inward transport of hydrogen atoms at the (111)-oriented copper surface, the most weakly bound atom of an adsorbed layer of 9.9 H atoms/nm² (5 per cell), with the others left on the surface, from its most stable site up to 2.15 Å deep to that 2.15 to 4.3 Å deep, no tunneling / r²SCAN+rVV10 + harmonic transition-state theory on rescaled rev-vdW-DF2 geometries and vibrations (remark: not checked against measurements) / rate constant at 200 °C expressed as log₁₀(k/s⁻¹): 8.2 / rate constant at 300 °C expressed as log₁₀(k/s⁻¹): 9.0 / rate constant at 400 °C expressed as log₁₀(k/s⁻¹): 9.6
BPSG (Si28B6P4O75 model, Si:B:P = 14:3:2), reaction B-O + HCl → B-Cl + H-O of one molecule with one B-O bond, single site picked for low TS energy, d(B–O) = 1.37 Å, attacked B coordination 3 O, leaving O coordination 1 B + 1 Si, ∠B–O–Si = 118° / transition-state theory on r²SCAN+rVV10 (remark: not checked against measurements; the glass is a bond-switching model; may be several orders of magnitude too high; the attacked bond doesn't fully break; no tunnelling or back reaction) / log10 of the rate constant in s⁻¹ from the pre-reaction complex at 25 °C: -9.4 / log10 of the number of reactions per bond per second at 25 °C when equilibrated with the gas at 1 bar: -9.4